Formula & Space group & Case & Method & Remark & Result \\
\hline
SnSrNb2O6 & P4/mmm & - & r2SCAN & - & electronic density of states near the Fermi level (within about 0.2 eV) 0.339 states/eV per atom \\
Cl1 Na1 Si1 Sr2 & P4mm, no. 99 & - & PBEsol & - & electronic density of states near the Fermi level (within about 0.2 eV) 0.296 states/eV per atom \\
Cr1 N2 Nb1 & P4/mmm, no. 123 & - & PBEsol & - & electronic density of states near the Fermi level (within about 0.2 eV) 0.449 states/eV per atom; mean magnitude of the group velocity on the Fermi surface 6.016 10⁵ m/s; near-E$_F$ spin polarization -0.43 %; largest local spin magnetic moment μ$_{spin}$ 2.339 μB \\
Ca1 O6 Ru2 Sr1 & Amm2, no. 38 & -0.8% uniaxial strain along [001] & PBEsol & doubtful: the k-mesh, or the interpolation on it, may be too coarse & electronic density of states near the Fermi level (within about 0.2 eV) 0.671 states/eV per atom; largest local spin magnetic moment μ$_{spin}$ 0.001 μB \\
B2 YRh & Pm-3m & - & PBE & doubtful & electronic density of states near the Fermi level (within about 0.2 eV) 0.589 states/eV per atom; mean magnitude of the group velocity on the Fermi surface 4.741 10⁵ m/s \\
C15 ScIr$_2$ & - & - & r2SCAN & - & electronic density of states near the Fermi level (within about 0.2 eV) 0.608 states/eV per atom \\
VO$_2$(R) & - & at 3 GPa & PBE & - & electronic density of states near the Fermi level (within about 0.2 eV) 0.498 states/eV per atom; near-E$_F$ spin polarization 95.52 %; largest local spin magnetic moment μ$_{spin}$ 1.046 μB; H − H$_{anatase}$ -48.06 meV/atom \\
Al6 Pd1 Zn1 & Pmmm, no. 47 & - & PBEsol & - & electronic density of states near the Fermi level (within about 0.2 eV) 0.345 states/eV per atom \\